{"formula": "hafnium nickel silicide Hf3Ni4Si4", "sg": "Immm, No. 71", "xc": "DFT (r2SCAN)", "shear modulus [GPa]": 122.1, "Young's modulus [GPa]": 301}
{"formula": "intermetallic Ti2TcSn", "sg": "Fm-3m, No. 225", "xc": "DFT (r2SCAN)", "shear modulus [GPa]": 19, "Young's modulus [GPa]": 55}
{"formula": "Ti3AlC4", "sg": "Immm", "xc": "DFT (r2SCAN)", "shear modulus [GPa]": 169, "Young's modulus [GPa]": 409}
{"formula": "titanium vanadium beryllium germanide TiV2BeGe", "sg": "I4/mmm, No. 139", "xc": "DFT (r2SCAN)", "shear modulus [GPa]": 77, "Young's modulus [GPa]": 199}
{"formula": "europium iridium germanide EuIr2Ge2", "sg": "I4/mmm, No. 139", "xc": "DFT (r2SCAN)", "shear modulus [GPa]": 80, "Young's modulus [GPa]": 198}
{"formula": "niobium nickel phosphide NbNiP", "sg": "P-62m, No. 189", "xc": "DFT (r2SCAN)", "shear modulus [GPa]": 93.3, "Young's modulus [GPa]": 246}
{"formula": "europium osmium phosphide EuOs2P2", "sg": "I4/mmm, No. 139", "xc": "DFT (r2SCAN)", "shear modulus [GPa]": 60, "Young's modulus [GPa]": 149}
{"formula": "EuAg5", "sg": "P6/mmm", "xc": "DFT (r2SCAN)", "shear modulus [GPa]": 25, "Young's modulus [GPa]": 69}
{"formula": "Ni3Al2", "sg": "R-3m", "xc": "DFT (r2SCAN)", "shear modulus [GPa]": 62, "Young's modulus [GPa]": 168}
{"formula": "titanium rhenium cobalt phosphide TiRe2Co3P3", "sg": "Amm2, No. 38", "xc": "DFT (r2SCAN)", "shear modulus [GPa]": 127, "Young's modulus [GPa]": 330}
{"formula": "actinium chloride AcCl3", "sg": "P6_3/m, No. 176", "xc": "DFT (r2SCAN)", "shear modulus [GPa]": 16, "Young's modulus [GPa]": 41}
{"formula": "ThRh2B2C", "sg": "I4/mmm, No. 139", "xc": "DFT (r2SCAN)", "shear modulus [GPa]": 72, "Young's modulus [GPa]": 196}